Computed values

Task: estimate the rev-vdW-DF2 result for 2H graphite (carbon).
Answer: lattice constant a 2.466 Å, lattice constant c 6.615 Å, density 2.291 g/cm³, mean distance to the nearest neighbour 1.424 Å and mean spacing of the layers 3.308 Å
When it is measured, a = 2.46, c = 6.71 Å (hexagonal) and the density is 3.51 g/cm³ (lonsdaleite).

Q: What does SevenNet-l3i5+D3(BJ) (machine-learned potential) give for a neutral Sb vacancy (site 3 of 3) in BiSb3Se2Te4 [Cm] (30-atom cell, from the pure elements)?
A: The formation energy is 1.21 eV.

Q: What does DFT-PBE give for ordered GaSb₀.₇₅P₀.₂₅ [P4̄3m, no. 215]?
A: The volume is 27.6 Å³/atom.

Task: estimate the DFT (r2SCAN) result for Al₄AsN₃ [Pm3̄m, no. 221].
Answer: density 4.285 g/cm³, mean distance to the nearest neighbour 2.217 Å, lattice constant a 4.433 Å, mean distance from N to its 6 nearest neighbours 2.217 Å and mean distance from As to its 6 nearest neighbours 2.217 Å